DFT results

Calculations on Be substituting for Si in Co3Si in P63/mmc (1 in 6) with DFT (PBEsol) yield an electronic DOS in a window of about ±0.4 eV centered on the Fermi energy of 1.329 states/eV per atom, a spin polarisation in the vicinity of the Fermi level of -43.46 %, a total magnetic moment per cell of 17.87 μ_B and a maximum spin magnetic moment on a single atom of 1.143 μ_B. With r2SCAN meta-GGA, we obtain for the (101) surface plane of PtIn2 in I4/mcm (8.5-Å-thick slab) a work function Φ of 4.4 eV. With HSE06 hybrid DFT, we obtain for Na2FeBr4 in Cmmm (remark: doubtful) a b lattice parameter of 11.67 Å and a c-axis lattice parameter of 4.019 Å. Calculations on Ba4GeTeIBr in P2/m with SG4 yield an elastic Debye temperature θD of 154.6 K. With PET-MAD-S 1.6 (machine-learned potential), we obtain for the (001) surface plane of Y2Se3 in Fddd (12.1-Å-thick slab) a γ_surf of 0.6 J/m2. With r2SCAN meta-GGA, we obtain for the (110) surface plane of Cu2SnS3 in Cmc21 (11.4-Å-thick slab) a mean NN distance of 2.285 Å, a vertical distance between the film's topmost and bottommost nuclei of 9.748 Å and a shortest interatomic distance d_min of 2.200 Å. Calculations on Ag2CuSnTe4 in I-42m with DFT (PBEsol) (remark: without LO-TO splitting) yield an ω_max(Γ) of 186 cm⁻¹. Calculations on a slab cut parallel to the (010) plane of ScTiGe4 (thickness ≈ 9 Å, indices referred to the ordered cell, Lu substituted for the outermost Sc) with optB88-vdW yield an electronic DOS in a window of about ±0.2 eV centered on the Fermi energy of 0.622 states/eV per atom.